Relaxed structures from a DFT study of V on Al's site at the threading edge (a-type) dislocation in AlN (P63mc)

They can include metastable forms and reference structures, such as a clean host or a free molecule. Learned potentials proposed many of the starting structures, and made any amorphous part.

The defect in the dipole's cell (Al339N340V, net moment 2 μB), relaxed in r2SCAN:
680
Lattice="26.4386 0 -0.0002 1.6211 26.9622 -0.0001 0 0 9.9566" pbc="T T T"
Al 22.189 16.173 0.008
Al 23.453 19.028 0.03
Al 20.936 19.052 0.027
Al 20.375 21.899 0.01
Al 23.945 21.87 0.004
N 8.981 9.061 1.821
N 18.919 0.209 1.897
N 22.188 0.182 1.897
N 15.622 0.346 1.898
N 25.482 0.264 1.897
N 2.369 0.421 1.896
N 12.299 0.539 1.899
N 5.697 0.587 1.898
N 8.997 0.649 1.899
N 20.569 2.833 1.893
N 23.81 2.845 1.893
N 0.643 2.94 1.895
N 17.322 2.905 1.895
N 3.959 3.103 1.897
N 14.032 3.061 1.898
N 7.324 3.302 1.9
N 10.679 3.28 1.9
N 19.006 5.521 1.891
N 22.19 5.485 1.89
N 25.382 5.53 1.891
N 15.801 5.635 1.896
N 2.169 5.654 1.897
N 12.526 5.843 1.904
N 5.465 5.871 1.905
N 8.984 6.246 1.931
N 20.658 8.186 1.882
N 23.726 8.187 1.882
N 17.612 8.282 1.883
N 26.78 8.286 1.882
N 3.335 8.478 1.879
N 14.624 8.465 1.88
N 11.751 8.739 1.857
N 6.205 8.764 1.855
N 19.208 10.949 1.875
N 22.191 10.878 1.873
N 25.177 10.946 1.874
N 1.681 11.143 1.877
N 16.27 11.142 1.878
N 4.585 11.389 1.871
N 13.368 11.377 1.872
N 7.483 11.629 1.857
N 10.477 11.622 1.857
N 20.716 13.598 1.863
N 23.666 13.592 1.862
N 17.808 13.818 1.875
N 26.577 13.807 1.874
N 3.049 14.045 1.875
N 14.899 14.046 1.876
N 5.981 14.249 1.87
N 11.973 14.247 1.871
N 8.978 14.317 1.868
N 22.19 16.217 1.862
N 19.335 16.474 1.864
N 25.048 16.453 1.862
N 1.507 16.707 1.877
N 16.436 16.72 1.878
N 4.456 16.894 1.876
N 13.49 16.899 1.877
N 7.463 16.991 1.876
N 10.489 16.992 1.876
N 20.905 19.14 1.882
N 23.482 19.122 1.882
N 18.077 19.376 1.872
N 26.296 19.352 1.871
N 2.833 19.523 1.879
N 15.104 19.543 1.88
N 5.888 19.635 1.881
N 12.058 19.646 1.882
N 8.975 19.678 1.882
N 23.935 21.839 1.9
N 20.395 21.862 1.899
N 27.317 22.049 1.896
N 17.033 22.089 1.897
N 4.152 22.21 1.891
N 13.782 22.246 1.892
N 7.374 22.305 1.89
N 10.576 22.318 1.89
N 22.169 24.476 1.901
N 25.496 24.544 1.9
N 18.843 24.592 1.901
N 2.398 24.717 1.896
N 15.516 24.791 1.897
N 5.705 24.873 1.894
N 12.234 24.928 1.895
N 8.977 24.956 1.894
Al 22.192 20.67 2.374
Al 18.629 21.116 2.448
Al 25.717 21.084 2.447
Al 18.933 2.016 2.473
Al 22.189 1.987 2.473
Al 25.461 2.064 2.474
Al 2.33 2.216 2.475
Al 15.651 2.151 2.474
Al 12.326 2.349 2.475
Al 5.669 2.392 2.474
Al 8.998 2.466 2.474
Al 20.589 4.63 2.475
Al 23.794 4.641 2.476
Al 0.582 4.734 2.477
Al 17.379 4.703 2.476
Al 3.856 4.893 2.479
Al 14.128 4.857 2.479
Al 7.223 5.098 2.496
Al 10.787 5.073 2.501
Al 19.104 7.316 2.479
Al 22.192 7.28 2.478
Al 25.285 7.325 2.479
Al 1.911 7.446 2.482
Al 16.048 7.43 2.482
Al 4.903 7.636 2.483
Al 13.061 7.615 2.483
Al 7.718 7.941 2.491
Al 10.229 7.92 2.489
Al 20.68 9.975 2.478
Al 23.703 9.975 2.478
Al 17.682 10.077 2.479
Al 26.706 10.08 2.478
Al 3.216 10.277 2.477
Al 14.739 10.267 2.477
Al 6.114 10.539 2.473
Al 11.84 10.52 2.473
Al 8.978 10.762 2.471
Al 19.206 12.731 2.475
Al 22.19 12.654 2.474
Al 25.176 12.727 2.475
Al 1.664 12.939 2.475
Al 16.285 12.941 2.475
Al 4.576 13.177 2.474
Al 13.375 13.169 2.474
Al 7.495 13.38 2.476
Al 10.46 13.376 2.476
Al 20.695 15.359 2.472
Al 23.681 15.352 2.472
Al 17.814 15.612 2.474
Al 26.57 15.598 2.474
Al 3.037 15.839 2.475
Al 14.909 15.842 2.475
Al 5.984 16.024 2.476
Al 11.966 16.023 2.476
Al 8.976 16.089 2.476
Al 22.187 17.955 2.458
Al 24.962 18.233 2.471
Al 19.417 18.26 2.471
Al 1.399 18.501 2.474
Al 16.538 18.517 2.475
Al 4.391 18.679 2.475
Al 13.552 18.686 2.475
Al 7.442 18.772 2.474
Al 10.508 18.774 2.475
Al 2.571 21.296 2.466
Al 15.355 21.319 2.467
Al 5.79 21.417 2.47
Al 12.156 21.43 2.471
Al 8.977 21.463 2.472
Al 23.844 23.639 2.461
Al 20.486 23.66 2.461
Al 27.209 23.833 2.469
Al 17.133 23.88 2.469
Al 4.087 23.996 2.471
Al 13.843 24.038 2.471
Al 7.357 24.094 2.472
Al 10.597 24.11 2.472
Al 22.17 26.296 2.47
Al 18.869 26.402 2.47
Al 25.47 26.352 2.471
Al 2.359 26.51 2.472
Al 15.546 26.593 2.472
Al 5.683 26.669 2.472
Al 12.249 26.731 2.472
Al 8.977 26.757 2.472
N 7.688 7.847 4.343
N 10.262 7.832 4.343
N 8.978 10.732 4.329
N 20.681 15.327 4.341
N 23.694 15.321 4.341
N 22.186 17.894 4.328
N 19.417 18.224 4.349
N 24.96 18.196 4.348
N 18.931 2.036 4.385
N 22.19 2.008 4.384
N 25.463 2.089 4.383
N 2.332 2.245 4.385
N 15.648 2.175 4.386
N 5.673 2.42 4.39
N 12.32 2.375 4.39
N 8.997 2.489 4.391
N 20.591 4.643 4.379
N 17.383 4.716 4.381
N 23.794 4.656 4.379
N 0.578 4.751 4.381
N 3.851 4.914 4.386
N 14.131 4.875 4.386
N 7.235 5.128 4.393
N 10.766 5.107 4.393
N 19.108 7.314 4.371
N 22.192 7.281 4.371
N 25.28 7.324 4.371
N 1.897 7.437 4.369
N 16.062 7.419 4.37
N 4.87 7.61 4.363
N 13.091 7.588 4.364
N 20.678 9.965 4.365
N 23.705 9.966 4.365
N 17.675 10.06 4.366
N 26.713 10.065 4.365
N 14.733 10.245 4.366
N 3.222 10.256 4.365
N 6.118 10.509 4.354
N 11.835 10.49 4.355
N 22.189 12.638 4.358
N 19.191 12.709 4.359
N 25.19 12.706 4.359
N 1.679 12.917 4.365
N 16.27 12.918 4.366
N 13.361 13.146 4.363
N 4.589 13.155 4.362
N 7.502 13.36 4.352
N 10.451 13.355 4.353
N 17.803 15.588 4.363
N 26.581 15.574 4.362
N 3.046 15.82 4.366
N 14.899 15.822 4.367
N 5.99 16.011 4.363
N 11.959 16.009 4.363
N 8.976 16.078 4.362
N 1.391 18.486 4.368
N 16.545 18.5 4.369
N 4.387 18.673 4.371
N 13.556 18.678 4.372
N 7.441 18.771 4.371
N 10.509 18.772 4.371
N 22.192 20.729 4.397
N 18.64 21.122 4.393
N 25.701 21.092 4.393
N 2.56 21.307 4.385
N 15.365 21.327 4.385
N 5.786 21.429 4.38
N 12.161 21.44 4.38
N 8.977 21.474 4.379
N 20.484 23.69 4.388
N 23.844 23.666 4.388
N 17.132 23.904 4.387
N 27.208 23.86 4.385
N 4.087 24.021 4.384
N 7.358 24.116 4.382
N 10.598 24.129 4.382
N 13.842 24.058 4.384
N 22.169 26.318 4.388
N 18.865 26.428 4.387
N 25.471 26.378 4.386
N 2.361 26.541 4.385
N 15.541 26.62 4.387
N 5.687 26.698 4.386
N 8.979 26.781 4.386
N 12.246 26.754 4.386
Al 12.538 5.85 4.939
Al 5.45 5.879 4.938
Al 8.979 6.302 4.861
Al 8.98 9.002 4.941
Al 22.189 16.175 4.94
Al 20.941 19.069 4.95
Al 18.916 0.234 4.961
Al 22.19 0.207 4.961
Al 25.486 0.294 4.961
Al 15.617 0.372 4.961
Al 2.372 0.452 4.962
Al 5.699 0.612 4.96
Al 12.295 0.564 4.96
Al 8.996 0.669 4.959
Al 17.322 2.925 4.961
Al 20.569 2.852 4.961
Al 23.811 2.866 4.961
Al 0.643 2.965 4.96
Al 3.959 3.129 4.958
Al 14.031 3.085 4.958
Al 7.324 3.327 4.952
Al 10.677 3.307 4.952
Al 19.01 5.53 4.96
Al 22.19 5.496 4.961
Al 25.378 5.542 4.96
Al 15.811 5.644 4.956
Al 2.159 5.666 4.955
Al 20.659 8.183 4.964
Al 23.726 8.185 4.964
Al 17.614 8.274 4.965
Al 26.777 8.28 4.964
Al 14.631 8.448 4.964
Al 3.329 8.462 4.964
Al 6.209 8.727 4.955
Al 11.747 8.703 4.955
Al 19.2 10.933 4.966
Al 22.191 10.866 4.966
Al 25.185 10.931 4.966
Al 1.691 11.123 4.964
Al 16.26 11.122 4.964
Al 4.597 11.365 4.963
Al 13.355 11.353 4.963
Al 7.494 11.6 4.96
Al 10.465 11.593 4.96
Al 20.706 13.576 4.966
Al 23.675 13.571 4.967
Al 17.795 13.795 4.964
Al 26.59 13.785 4.964
Al 3.064 14.024 4.964
Al 14.884 14.023 4.964
Al 5.993 14.229 4.964
Al 11.959 14.226 4.964
Al 8.978 14.302 4.963
Al 19.333 16.444 4.964
Al 25.049 16.423 4.965
Al 1.511 16.687 4.965
Al 16.431 16.698 4.965
Al 4.462 16.879 4.967
Al 13.485 16.883 4.967
Al 7.465 16.982 4.966
Al 10.487 16.983 4.966
Al 23.446 19.046 4.952
Al 18.11 19.349 4.975
Al 26.261 19.326 4.975
Al 2.816 19.515 4.97
Al 15.119 19.532 4.971
Al 5.883 19.634 4.968
Al 12.063 19.644 4.968
Al 8.975 19.679 4.967
Al 20.371 21.9 4.994
Al 23.944 21.87 4.985
Al 17.036 22.108 4.967
Al 27.311 22.07 4.967
Al 4.148 22.227 4.965
Al 7.374 22.319 4.964
Al 10.577 22.331 4.964
Al 13.786 22.259 4.965
Al 22.168 24.501 4.962
Al 18.837 24.619 4.964
Al 25.499 24.573 4.963
Al 2.399 24.746 4.963
Al 15.513 24.814 4.963
Al 5.707 24.898 4.963
Al 12.232 24.947 4.962
Al 8.978 24.975 4.962
N 11.751 8.739 6.835
N 6.205 8.764 6.833
N 8.981 9.061 6.799
N 4.585 11.389 6.849
N 13.367 11.378 6.85
N 7.483 11.629 6.835
N 10.477 11.623 6.836
N 20.708 13.576 6.842
N 23.674 13.57 6.842
N 5.981 14.249 6.849
N 11.973 14.247 6.849
N 8.978 14.317 6.847
N 22.19 16.11 6.786
N 19.346 16.477 6.85
N 25.037 16.456 6.848
N 20.908 19.208 6.802
N 23.475 19.186 6.803
N 18.918 0.211 6.876
N 22.189 0.183 6.875
N 15.621 0.347 6.876
N 25.483 0.266 6.875
N 2.369 0.421 6.874
N 12.298 0.54 6.877
N 5.697 0.587 6.876
N 8.997 0.649 6.878
N 20.569 2.833 6.872
N 23.81 2.845 6.872
N 0.643 2.94 6.873
N 17.322 2.905 6.873
N 3.96 3.103 6.875
N 14.032 3.061 6.876
N 7.324 3.302 6.879
N 10.679 3.28 6.879
N 19.005 5.52 6.87
N 22.19 5.485 6.868
N 25.383 5.529 6.87
N 15.8 5.635 6.875
N 2.17 5.654 6.875
N 12.526 5.844 6.883
N 5.465 5.871 6.883
N 8.984 6.246 6.909
N 20.658 8.183 6.86
N 23.726 8.184 6.86
N 17.611 8.28 6.861
N 26.781 8.284 6.86
N 3.335 8.478 6.857
N 14.624 8.465 6.858
N 19.205 10.942 6.852
N 22.191 10.871 6.851
N 25.18 10.939 6.852
N 1.681 11.143 6.856
N 16.27 11.143 6.856
N 17.81 13.819 6.854
N 26.576 13.808 6.853
N 3.049 14.046 6.853
N 14.899 14.046 6.854
N 1.504 16.707 6.854
N 16.439 16.72 6.855
N 4.455 16.894 6.855
N 13.492 16.899 6.855
N 7.462 16.991 6.854
N 10.489 16.992 6.854
N 18.087 19.376 6.855
N 26.284 19.351 6.854
N 2.827 19.523 6.858
N 15.109 19.542 6.859
N 5.886 19.635 6.86
N 12.06 19.646 6.86
N 8.975 19.678 6.86
N 20.392 21.88 6.884
N 23.937 21.856 6.882
N 27.316 22.049 6.873
N 17.034 22.09 6.875
N 4.151 22.209 6.869
N 13.783 22.246 6.87
N 7.374 22.304 6.868
N 10.576 22.318 6.868
N 22.169 24.482 6.879
N 25.497 24.548 6.878
N 18.841 24.596 6.879
N 2.398 24.717 6.874
N 15.516 24.791 6.875
N 5.705 24.873 6.872
N 12.234 24.928 6.874
N 8.977 24.955 6.873
Al 22.192 20.687 7.342
Al 8.978 10.762 7.449
V 22.183 17.903 7.438
Al 24.928 18.246 7.442
Al 19.45 18.274 7.442
Al 18.631 21.12 7.428
Al 25.714 21.089 7.426
Al 2.569 21.296 7.444
Al 15.356 21.319 7.445
Al 5.789 21.417 7.449
Al 12.156 21.43 7.449
Al 8.977 21.463 7.45
Al 23.845 23.65 7.442
Al 20.485 23.673 7.442
Al 27.209 23.834 7.446
Al 17.133 23.881 7.447
Al 4.087 23.996 7.449
Al 13.843 24.037 7.45
Al 7.357 24.094 7.45
Al 22.17 26.299 7.448
Al 18.867 26.405 7.449
Al 25.471 26.354 7.449
Al 15.546 26.593 7.45
Al 18.932 2.017 7.452
Al 22.19 1.988 7.452
Al 25.462 2.065 7.452
Al 2.331 2.216 7.453
Al 15.65 2.151 7.452
Al 12.326 2.349 7.453
Al 5.669 2.392 7.453
Al 8.998 2.466 7.453
Al 20.589 4.63 7.454
Al 23.794 4.641 7.454
Al 0.582 4.733 7.455
Al 17.379 4.703 7.455
Al 3.856 4.892 7.457
Al 14.127 4.857 7.457
Al 7.223 5.098 7.474
Al 10.787 5.073 7.479
Al 19.103 7.315 7.457
Al 22.192 7.279 7.456
Al 25.285 7.323 7.457
Al 1.912 7.445 7.46
Al 16.047 7.429 7.46
Al 4.903 7.637 7.461
Al 13.06 7.615 7.462
Al 7.718 7.941 7.47
Al 10.229 7.92 7.467
Al 20.679 9.971 7.456
Al 23.704 9.972 7.456
Al 17.68 10.074 7.457
Al 26.709 10.077 7.457
Al 3.217 10.277 7.455
Al 14.738 10.267 7.455
Al 6.114 10.539 7.451
Al 11.839 10.52 7.451
Al 22.19 12.644 7.452
Al 19.2 12.721 7.455
Al 25.183 12.716 7.455
Al 1.665 12.941 7.453
Al 16.285 12.943 7.453
Al 4.576 13.177 7.453
Al 13.375 13.169 7.452
Al 7.495 13.38 7.454
Al 10.46 13.376 7.454
Al 20.687 15.331 7.452
Al 23.69 15.324 7.452
Al 17.816 15.616 7.452
Al 26.567 15.601 7.452
Al 3.035 15.839 7.453
Al 14.911 15.843 7.453
Al 5.983 16.024 7.455
Al 11.967 16.023 7.455
Al 8.976 16.089 7.454
Al 1.391 18.5 7.453
Al 16.545 18.516 7.453
Al 4.388 18.679 7.453
Al 13.555 18.686 7.453
Al 7.441 18.772 7.453
Al 10.509 18.775 7.453
Al 10.597 24.11 7.45
Al 2.359 26.51 7.451
Al 5.683 26.669 7.45
Al 12.249 26.731 7.45
Al 8.977 26.757 7.45
N 19.108 7.313 9.349
N 22.192 7.281 9.349
N 25.28 7.324 9.349
N 1.897 7.437 9.347
N 16.062 7.419 9.348
N 4.871 7.611 9.341
N 13.091 7.588 9.342
N 7.688 7.847 9.321
N 10.262 7.832 9.321
N 20.677 9.964 9.344
N 23.706 9.966 9.344
N 17.675 10.06 9.345
N 26.713 10.065 9.344
N 14.733 10.245 9.344
N 3.221 10.256 9.344
N 6.118 10.509 9.332
N 11.835 10.49 9.334
N 8.978 10.732 9.307
N 22.189 12.636 9.336
N 19.191 12.709 9.339
N 25.191 12.706 9.339
N 1.679 12.918 9.343
N 16.27 12.919 9.344
N 13.361 13.146 9.341
N 4.589 13.155 9.341
N 7.502 13.36 9.331
N 10.451 13.355 9.331
N 20.69 15.329 9.328
N 23.685 15.322 9.328
N 17.805 15.589 9.339
N 26.579 15.576 9.338
N 3.046 15.82 9.344
N 14.9 15.822 9.345
N 5.99 16.011 9.341
N 11.96 16.009 9.342
N 8.976 16.078 9.34
N 19.425 18.235 9.323
N 24.954 18.206 9.32
N 1.391 18.484 9.346
N 16.546 18.499 9.347
N 4.387 18.673 9.349
N 13.556 18.678 9.35
N 7.441 18.771 9.349
N 10.509 18.772 9.349
N 18.931 2.037 9.363
N 22.191 2.008 9.362
N 25.463 2.089 9.362
N 2.332 2.245 9.363
N 15.648 2.175 9.365
N 5.673 2.42 9.368
N 12.32 2.375 9.369
N 8.997 2.489 9.369
N 20.591 4.643 9.357
N 17.382 4.716 9.36
N 23.794 4.656 9.357
N 0.578 4.751 9.359
N 3.851 4.914 9.364
N 14.131 4.875 9.365
N 7.235 5.128 9.372
N 10.766 5.107 9.371
N 22.186 17.888 9.385
N 22.185 20.717 9.404
N 18.638 21.125 9.371
N 25.703 21.095 9.371
N 2.56 21.307 9.363
N 15.365 21.328 9.364
N 5.786 21.429 9.359
N 12.161 21.44 9.359
N 8.977 21.474 9.357
N 20.485 23.692 9.368
N 23.843 23.668 9.368
N 17.131 23.905 9.365
N 27.209 23.861 9.364
N 4.087 24.021 9.362
N 7.358 24.116 9.361
N 10.598 24.129 9.361
N 13.842 24.058 9.362
N 22.169 26.319 9.367
N 18.865 26.428 9.366
N 25.472 26.378 9.365
N 2.362 26.541 9.363
N 15.541 26.62 9.366
N 5.687 26.698 9.364
N 8.979 26.781 9.364
N 12.246 26.754 9.365
Al 8.979 6.302 9.839
Al 18.916 0.234 9.94
Al 22.19 0.207 9.94
Al 25.486 0.294 9.94
Al 15.617 0.372 9.939
Al 2.372 0.452 9.94
Al 5.699 0.612 9.938
Al 12.295 0.564 9.938
Al 8.996 0.669 9.937
Al 17.322 2.926 9.939
Al 20.569 2.852 9.94
Al 23.811 2.867 9.939
Al 0.643 2.965 9.939
Al 3.959 3.129 9.937
Al 14.031 3.085 9.937
Al 7.324 3.327 9.93
Al 10.677 3.307 9.93
Al 19.01 5.53 9.939
Al 22.19 5.496 9.939
Al 25.378 5.542 9.938
Al 15.811 5.644 9.935
Al 2.159 5.666 9.934
Al 12.538 5.85 9.918
Al 5.45 5.879 9.916
Al 20.658 8.183 9.943
Al 23.726 8.185 9.942
Al 17.614 8.274 9.943
Al 26.777 8.28 9.943
Al 14.63 8.448 9.943
Al 3.329 8.463 9.942
Al 6.209 8.727 9.933
Al 11.747 8.703 9.933
Al 8.98 9.002 9.919
Al 19.2 10.933 9.945
Al 22.191 10.866 9.945
Al 25.185 10.931 9.945
Al 1.691 11.124 9.943
Al 16.26 11.122 9.943
Al 4.597 11.365 9.941
Al 13.355 11.353 9.941
Al 7.494 11.6 9.939
Al 10.465 11.593 9.939
Al 20.706 13.574 9.944
Al 23.674 13.569 9.945
Al 17.794 13.796 9.942
Al 26.591 13.786 9.942
Al 3.064 14.024 9.942
Al 14.884 14.023 9.943
Al 5.993 14.229 9.943
Al 11.959 14.226 9.943
Al 8.978 14.302 9.941
Al 19.335 16.449 9.937
Al 25.048 16.427 9.938
Al 1.51 16.686 9.945
Al 16.432 16.698 9.945
Al 4.462 16.879 9.945
Al 13.485 16.883 9.945
Al 7.465 16.981 9.944
Al 10.487 16.982 9.944
Al 26.263 19.329 9.947
Al 18.108 19.352 9.947
Al 2.817 19.515 9.948
Al 15.119 19.532 9.948
Al 5.883 19.634 9.946
Al 12.063 19.644 9.946
Al 8.975 19.679 9.945
Al 17.037 22.109 9.946
Al 27.312 22.071 9.946
Al 4.148 22.227 9.944
Al 7.374 22.319 9.943
Al 10.577 22.331 9.943
Al 13.786 22.259 9.943
Al 22.168 24.502 9.943
Al 18.837 24.619 9.943
Al 25.499 24.573 9.942
Al 2.4 24.746 9.942
Al 15.513 24.814 9.941
Al 5.707 24.898 9.941
Al 12.232 24.947 9.941
Al 8.978 24.975 9.941
